DFT results

Within PBEsol on r2SCAN geometries, interstitial Co in amorphous As<sub>2</sub>Se<sub>3</sub> (defect charge 0, ensemble average over cells) (remark: not checked against measurements; a learned potential made the glass; the guest binds to a flaw of the glass in some cells; a lower path may be missing) is found to have a migration barrier over 10 Å from the lowest-energy site of 1.55 eV. Within r2SCAN on r2SCAN+rVV10 geometries, reacted InMe3 (split into C2H6In (on O) and C2H6 (with CH3 from the slab, with no bond to the surface)) on OCH<sub>3</sub>-terminated α-cristobalite SiO<sub>2</sub>(101) (4.9 OCH<sub>3</sub>/nm²) (adsorbed at a surface density of 0.61 × 10¹⁴ per cm²) (remark: other products may be lower) is found to have a vacuum level with the adsorbate relative to that of the adsorbate-free surface of 0.01 eV. Within r²SCAN, an O atom (bonded to 1 In and 3 Zn; 2.99 Å from the defect) at an O vacancy holding one H (charge +1; as H on metal; the missing O was bonded to 3 In and 1 Zn; nearest metals Zn at 2.0 Å, In at 2.3 Å, In at 2.4 Å, In at 2.8 Å and In at 2.8 Å) in amorphous In-Ga-Zn oxide (In:Ga:Zn = 5:1:6) (remark: not checked against measurements; a learned potential made the glass; without the cell's charged background, about 0.2 eV higher per unit of positive charge; with the core hole its sign may differ) is found to have an O 1s BE shift (initial state only) vs. mean O BE of the defect-free film of -0.20 eV and an O 1s binding energy shift in the initial-state approximation, relative to the same atom without the defect of -0.05 eV. CH<sub>3</sub> on Al<sub>3</sub>Ta(110) with Al termination and an Ta precoverage of 17.9 per nm² (simulation cell of 1.4 nm² in the surface plane) was studied in rev-vdW-DF2 (remark: this method missed its lab check on clean surfaces), where its adsorption energy E<sub>ads</sub> (negative = bound) equals -3.11 eV and its shift in adsorption energy vs. the clean surface (positive if weaker) equals -0.98 eV.